Calculated properties

CsRb2TlCl4 (I4/mmm) by PET-OMat-S+D3(BJ) (machine-learned potential) -> bulk elastic modulus 17 GPa
Sr2CaZn (P4mm) by DFT (PBEsol) -> bulk elastic modulus 20 GPa
Mg$_2$Cu$_6$C (Fm$\bar{3}$m, no. 225) by DFT (PBEsol) -> bulk elastic modulus 127 GPa
Ti$_3$Mo (Cmmm, no. 65) by PET-OMAD-S (machine-learned potential) -> bulk elastic modulus 125 GPa
AgAuSn (I4mm) by hybrid DFT (HSE06) -> bulk elastic modulus 85 GPa
NaCd$_2$GaSe$_4$ (I$\bar{4}$, no. 82) by DFT (PBEsol) -> bulk elastic modulus 44 GPa
TaVMoP$_3$ (Cm, no. 8) by DFT (PBEsol) -> bulk elastic modulus 211 GPa
Cd$_4$SSe$_2$Te (R3m, no. 160) by PET-OMAD-S (machine-learned potential) -> bulk elastic modulus 65 GPa
TaNbPd$_4$ (Pmmm, no. 47) by DFT (PBEsol) -> bulk elastic modulus 227 GPa
Sc$_2$WC$_2$ (C2/c, no. 15) by MACE-MPA-0 (machine-learned potential) -> bulk elastic modulus 162 GPa
Mn$_2$CoZn (P4mm, no. 99) by DFT (PBEsol) (remark: doubtful) -> bulk elastic modulus 121 GPa
Rb$_2$NaLi$_3$H$_6$ (C2, no. 5) by DFT (PBEsol) -> bulk elastic modulus 22 GPa
MgZn5S5Se (Cm) by DFT (PBEsol) -> bulk elastic modulus 72 GPa
ScV2B6 (P6/mmm) by PET-OMat-S (machine-learned potential) -> bulk elastic modulus 244 GPa
TiGe$_3$C$_4$ (P3m1, no. 156) by GFN1-xTB (tight binding) -> bulk elastic modulus 158 GPa
InGa3Al2N6 (P3m1) by DFT (PBEsol) -> bulk elastic modulus 180 GPa